Computed values

CuNi3Zn2 in P4/mmm
functional: DFT (r2SCAN)
remark: elastically unstable
elastic constant (C11): 176 GPa
elastic constant (C12): 198 GPa
elastic constant (C13): 162 GPa
elastic constant (C33): 218 GPa
elastic constant (C44): 127 GPa
elastic constant (C66): 135 GPa